crystal; system; theory; remark; adsorption free energy in the harmonic approximation at 200 °C and 10 Pa [eV]; adsorption free energy in the harmonic approximation at 300 °C and 10 Pa [eV]; adsorption free energy in the harmonic approximation at 400 °C and 10 Pa [eV]
Hacac/Mo(111); Hacac: acetylacetone (enol); rev-vdW-DF2; this method missed its lab check on binding energies; -1.06; -0.76; -0.45